Simulation summary

compound  symmetry  case  functional  remark  result
dicobalt arsenide  P6̄2m  -  PBEsol+DMFT  -  largest lasting moment of a d shell in the paramagnet 0.518 μB; largest instantaneous moment of a d shell 1.476 μB
rubidium indium molybdate  P3̄m1  sulfur substitutional on oxygen (1-fold site), on 1 of 24 sublattice sites  PBEsol+DMFT  -  largest lasting moment of a d shell in the paramagnet 0.000 μB; largest instantaneous moment of a d shell 1.617 μB
CuNi₃S₈  R3̄  neutral sulfur vacancy (next to 1 Cu, 2 Ni and 1 S), calculated in a cell of 24 atoms  PBEsol+DMFT  -  largest lasting moment of a d shell in the paramagnet 0.432 μB; largest instantaneous moment of a d shell 1.129 μB
Cu₂LuO₄  I4₁/a  neutral fluorine in an interstitial position, calculated in a cell of 28 atoms  PBEsol+DMFT  -  largest lasting moment of a d shell in the paramagnet 0.382 μB; largest instantaneous moment of a d shell 0.867 μB
Ru₄Zr₃Mg  C2/m  -  PBEsol+DMFT  -  largest lasting moment of a d shell in the paramagnet 0.037 μB; largest instantaneous moment of a d shell 1.450 μB; mass enhancement of the quasiparticles 1.080
Cr₂NbHf₂C₅  R3m  -  PBEsol+DMFT  -  largest lasting moment of a d shell in the paramagnet 1.167 μB; largest instantaneous moment of a d shell 2.210 μB
Co₄Er₄B₃C  Fmmm  -  PBEsol+DMFT  -  largest lasting moment of a d shell in the paramagnet 0.767 μB; largest instantaneous moment of a d shell 1.541 μB; mass enhancement of the quasiparticles 2.594
Ti3W2Zn  -  (110) film, about 9 Å thick  PBEsol+DMFT  -  largest lasting moment of a d shell in the paramagnet 0.281 μB; largest instantaneous moment of a d shell 1.683 μB; mass enhancement of the quasiparticles 1.121
RhTi₂Sr₃O₉  P3̄m1  vanadium substitutional on titanium, on 1 of 6 sublattice sites  PBEsol+DMFT  -  largest lasting moment of a d shell in the paramagnet 0.467 μB; largest instantaneous moment of a d shell 1.433 μB
(112̄0)-oriented vanadium monoxide surface  R3̄m  5.3 Å thin film  PBEsol+DMFT  -  largest lasting moment of a d shell in the paramagnet 1.525 μB; largest instantaneous moment of a d shell 2.252 μB; mass enhancement of the quasiparticles 3.253
(010)-oriented PtCoLa₂Ge₄ surface  Amm2  4.3 Å thin film  PBEsol+DMFT  -  largest lasting moment of a d shell in the paramagnet 0.193 μB; largest instantaneous moment of a d shell 1.467 μB; mass enhancement of the quasiparticles 1.101
AgCrY₂C  P4/mmm  neutral chromium vacancy, calculated in a cell of 30 atoms  PBEsol+DMFT  -  largest lasting moment of a d shell in the paramagnet 2.717 μB; largest instantaneous moment of a d shell 3.119 μB
ZrW4O12  I4/mmm  Nb substituting for W, 1 in 8  PBEsol+DMFT  -  largest lasting moment of a d shell in the paramagnet 0.040 μB; largest instantaneous moment of a d shell 1.393 μB
SnVS₃Te  P3m1  neutral sulfur vacancy (site 1 of 3), calculated in a cell of 24 atoms  PBEsol+DMFT  doubtful: the cell, or its vacuum, may be too small for this result  largest lasting moment of a d shell in the paramagnet 1.673 μB; largest instantaneous moment of a d shell 2.262 μB
Cr2RhN  R3m  -  PBEsol+DMFT  -  largest lasting moment of a d shell in the paramagnet 0.980 μB; largest instantaneous moment of a d shell 2.268 μB; mass enhancement of the quasiparticles 1.821
MgRh2Al  Fm-3m  -  PBEsol+DMFT  -  largest lasting moment of a d shell in the paramagnet 0.028 μB; largest instantaneous moment of a d shell 1.069 μB
D03 Fe3Ga  Fm-3m  Sn substituting for Ga, 25% Sn  PBEsol+DMFT  -  largest lasting moment of a d shell in the paramagnet 2.408 μB; largest instantaneous moment of a d shell 2.661 μB
Li2NiO2  -  (0001) film, about 10 Å thick  PBEsol+DMFT  -  largest lasting moment of a d shell in the paramagnet 1.886 μB; largest instantaneous moment of a d shell 1.915 μB
RhIr₂Cr  I4̄m2  -  PBEsol+DMFT  -  largest lasting moment of a d shell in the paramagnet 1.313 μB; largest instantaneous moment of a d shell 2.429 μB
VHf₄S₉Te  P3m1  -  PBEsol+DMFT  -  largest lasting moment of a d shell in the paramagnet 1.312 μB; largest instantaneous moment of a d shell 2.159 μB
(101̄0)-oriented CoRh₅ surface  P3̄m1  4.6 Å thin film  PBEsol+DMFT  -  largest lasting moment of a d shell in the paramagnet 1.301 μB; largest instantaneous moment of a d shell 1.833 μB; mass enhancement of the quasiparticles 1.960
Fe3CoNi  R3m  (11-20) surface, 3.7 Å film  PBEsol+DMFT  not the ground state  largest lasting moment of a d shell in the paramagnet 2.634 μB; largest instantaneous moment of a d shell 2.824 μB
TiNi5As  P4/mmm  -  PBEsol+DMFT  -  largest lasting moment of a d shell in the paramagnet 0.050 μB; largest instantaneous moment of a d shell 1.601 μB
(001)-oriented Al₂Ti surface  Pmmn  8.4 Å thin film  PBEsol+DMFT  -  largest lasting moment of a d shell in the paramagnet 0.194 μB; largest instantaneous moment of a d shell 1.667 μB; mass enhancement of the quasiparticles 1.122